At the r²SCAN level, Be32Co5Fe10Sc (space group F-43m) shows a net moment of 0.65 μB/atom.